DFT results

[PBEsol] AgCo2AlTe4 in I-42m (remark: not the ground state; doubtful; without LO-TO splitting): highest-frequency Γ mode without LO–TO splitting = 299 cm^-1
[PBEsol] tetragonal Pb3SeTe2 in No. 139 (remark: without LO-TO splitting): highest-frequency Γ mode without LO–TO splitting = 112 cm^-1
[SevenNet-l3i5 (machine-learned potential)] trigonal cobalt nickel oxide (Co2NiO3) in No. 164 (remark: not the ground state; doubtful: it relaxed to a cell whose proportions differ from the given one's by over 8%; without LO-TO splitting): highest-frequency Γ mode without LO–TO splitting = 399 cm^-1
[PET-MAD-S 1.6 (machine-learned potential)] cubic intermetallic LaHf in No. 221 (remark: without LO-TO splitting): highest-frequency Γ mode without LO–TO splitting = 102 cm^-1
[SevenNet-0 (machine-learned potential)] Co2Pt5Ni5 in C2/m (remark: without LO-TO splitting): highest-frequency Γ mode without LO–TO splitting = 236 cm^-1
[PET-OMAD-S (machine-learned potential)] monoclinic intermetallic ZrNb4 in No. 12 (remark: without LO-TO splitting): highest-frequency Γ mode without LO–TO splitting = 172 cm^-1
[EAM (force field)] Co6CuNi5 in Immm (remark: without LO-TO splitting): highest-frequency Γ mode without LO–TO splitting = 315 cm^-1
[PBEsol] tetragonal ordered Zn0.2Cd0.8Se in No. 82 (remark: without LO-TO splitting): highest-frequency Γ mode without LO–TO splitting = 207 cm^-1